Formula & Symmetry & Case & Method & Formation enthalpy [eV] \\
\hline
monoclinic Pb8Se3Te5 & P2/m & neutral interstitial Se, 32-atom cell, from the pure elements & rev-vdW-DF2 & 1.6 \\
tetragonal Ca6VO8 & I4/mmm & neutral vacancy on the O sublattice (5-fold site), 30-atom cell, from the pure elements & DFT-PBEsol & 5.8 \\